Calculated properties

Within r²SCAN, tetragonal Zr₂Ni₂AlBi in I4̄2d (at 300 K) is found to have a frequency at 50% cumulative lattice thermal conductivity for 100 nm grains of 73 cm⁻¹ and a frequency at 90% cumulative lattice thermal conductivity for 100 nm grains of 145 cm⁻¹.